First-principles data

rutile TiO2, (001) film clamped to the lattice of SnO2, space group I-4 by DFT (PBEsol) (remark: not checked against measurements) -> strain energy referenced to the fully relaxed, stress-free cell 75.1 meV per formula unit, average in-plane normal stress (positive in tension) 8.4 GPa, ε_biaxial (positive in tension) 3.83 %
TiO2 in the rutile structure with Hf occupying 1 of the Ti sites in 8 formula units, C2/m film in (110) orientation, strained 0% along both in-plane directions by DFT (PBEsol) (remark: not checked against measurements; for one orientation of the dopants) -> strain energy referenced to the fully relaxed, stress-free cell 0.0 meV per formula unit, average in-plane normal stress (positive in tension) 0.0 GPa
rutile-type TiO2 with 1 substitutional Al on the Ti sublattice and 1 interstitial H per 8-formula-unit cell, lowest-energy config. found, fully strained (110) epi film on IrO2, SG P1 by DFT (PBEsol) (remark: not checked against measurements) -> strain energy referenced to the fully relaxed, stress-free cell 138.4 meV per formula unit, average in-plane normal stress (positive in tension) 6.1 GPa, ε_in-plane imposed through the basal lattice constant (tensile strain positive) -2.49 %, film in-plane strain set through cell parameter c (positive in tension) 7.48 %
Ruddlesden-Popper Sr4Ti3O10, (001) film at -0.5% biaxial strain, space group Cmce by DFT (PBEsol) (remark: not checked against measurements) -> strain energy referenced to the fully relaxed, stress-free cell 10.0 meV per formula unit, average in-plane normal stress (positive in tension) -1.5 GPa
TiO2 in its rutile form, (110) film, 25% of the mismatch with IrO2 accommodated elastically, space group P42/mnm by r²SCAN+rVV10 (remark: not checked against measurements; its symmetry isn't settled; one mode may be slightly unstable) -> strain energy referenced to the fully relaxed, stress-free cell 12.2 meV per formula unit, average in-plane normal stress (positive in tension) 3.4 GPa, ε_in-plane imposed through the basal lattice constant (tensile strain positive) -0.60 %, film in-plane strain set through cell parameter c (positive in tension) 1.78 %
TiO2 crystallized in the anatase phase, C2/c film in (112) orientation, strained -3% along both in-plane directions by r²SCAN+rVV10 (remark: not checked against measurements) -> strain energy referenced to the fully relaxed, stress-free cell 46.1 meV per formula unit, average in-plane normal stress (positive in tension) -7.4 GPa
perovskite-structured CaTiO3, P21/m film in (001) orientation, strained -1% along both in-plane directions by DFT-LDA (remark: not checked against measurements) -> strain energy referenced to the fully relaxed, stress-free cell 11.7 meV per formula unit, average in-plane normal stress (positive in tension) -3.8 GPa
perovskite SrTiO3 with 1 Sr replaced by Ba in a supercell of 4 formula units, (111)-oriented Pm film, misfit strain u_m = -2% by DFT-LDA (remark: not checked against measurements; for one orientation of the dopants) -> strain energy referenced to the fully relaxed, stress-free cell 56.7 meV per formula unit, average in-plane normal stress (positive in tension) -8.1 GPa
perovskite SrTiO3, (110) film at +1% biaxial strain, space group Cc by r²SCAN+rVV10 (remark: not checked against measurements; its symmetry isn't settled) -> strain energy referenced to the fully relaxed, stress-free cell 11.5 meV per formula unit, average in-plane normal stress (positive in tension) 3.1 GPa
perovskite SrTiO3 with 1 Ti replaced by Zr in a supercell of 4 formula units, (111)-oriented film under 0% biaxial strain, space group P1 by DFT (PBEsol) (remark: not checked against measurements; for one orientation of the dopants) -> strain energy referenced to the fully relaxed, stress-free cell 0.9 meV per formula unit, average in-plane normal stress (positive in tension) 0.1 GPa
B1 MgO, strained (111) film, lattice-matched in plane to VN, R-3m structure by DFT (PBEsol) (remark: not checked against measurements) -> strain energy referenced to the fully relaxed, stress-free cell 52.3 meV per formula unit, average in-plane normal stress (positive in tension) -14.7 GPa, ε_biaxial (positive in tension) -3.24 %
Al-substituted rutile TiO2 (8-f.u. supercell, 2 Al_Ti, 1 oxygen vacancy), (001) film, biaxial strain ε = -1%, minimum-energy configuration among those sampled, Cm space group by DFT (PBEsol) (remark: not checked against measurements) -> strain energy referenced to the fully relaxed, stress-free cell 5.7 meV per formula unit, average in-plane normal stress (positive in tension) -3.0 GPa